Simulation summary

formula	space group	case	method	result
GaNbGe(113) surface	Fdd2	slab: large	the study of adsorption in BEEF-vdW (on RPBE's structures)	BEEF-vdW error estimate for E_ads(H) 0.08 eV; BEEF-vdW error estimate for E_ads(N) 0.20 eV; BEEF-vdW ensemble uncertainty in the adsorption energy difference between H and N 0.19 eV
hexagonal Pd2Ge	P-62m	(11-21) surface, slab: large	the study of adsorption in BEEF-vdW (on RPBE's structures)	BEEF-vdW error estimate for E_ads(H) 0.10 eV; BEEF-vdW error estimate for E_ads(S) 0.19 eV; BEEF-vdW ensemble uncertainty in the adsorption energy difference between H and S 0.11 eV
BiPd(11-22) surface	P6_3/mmc	slab: large	the study of adsorption in BEEF-vdW (on RPBE's structures)	BEEF-vdW error estimate for E_ads(H) 0.10 eV; standard deviation σ_BEEF of the binding energy of adsorbed CO 0.13 eV; BEEF-vdW error estimate for the adsorption energy of H relative to that of CO 0.10 eV
Al4Zn3Pd8Ge(110) surface	Pm-3m	slab: large	the study of adsorption in BEEF-vdW (on RPBE's structures)	BEEF-vdW error estimate for E_ads(H) 0.10 eV; standard deviation σ_BEEF of the binding energy of adsorbed CO 0.11 eV; BEEF-vdW error estimate for the adsorption energy of H relative to that of CO 0.06 eV
Ti2CO(001) surface	P4/nmm	slab: large	the study of adsorption in BEEF-vdW (on RPBE's structures)	BEEF-vdW error estimate for E_ads(H) 0.16 eV
NiVSi(210) surface	Pnma	slab: large	the study of adsorption in BEEF-vdW (on RPBE's structures)	BEEF-vdW error estimate for E_ads(H) 0.07 eV; BEEF-vdW error estimate for E_ads(N) 0.24 eV; BEEF-vdW ensemble uncertainty in the adsorption energy difference between H and N 0.20 eV
Ni2SeS	R3m	(10-10) surface, slab: large	the study of adsorption in BEEF-vdW (on RPBE's structures)	BEEF-vdW error estimate for E_ads(H) 0.15 eV; BEEF-vdW error estimate for E_ads(S) 0.11 eV; BEEF-vdW ensemble uncertainty in the adsorption energy difference between H and S 0.20 eV
Ni7IrAs7TeSe8	P1	(100) surface, slab: large	the study of adsorption in BEEF-vdW (on RPBE's structures)	BEEF-vdW error estimate for E_ads(H) 0.09 eV; BEEF-vdW error estimate for E_ads(S) 0.21 eV; BEEF-vdW ensemble uncertainty in the adsorption energy difference between H and S 0.21 eV